Se3Sn2Sr [No. 71] (+2.4% uniaxial strain along [010]) was studied in r2SCAN, where its energy relative to the unstrained cell equals 5.512 meV/atom and its uniaxial stress, positive in tension equals 2.492 GPa.

LuN2Y [No. 164] (-1.2% biaxial strain in the (0001) plane) was studied in r2SCAN, where its energy relative to the unstrained cell equals 5.791 meV/atom and its mean in-plane stress, positive in tension equals -5.101 GPa.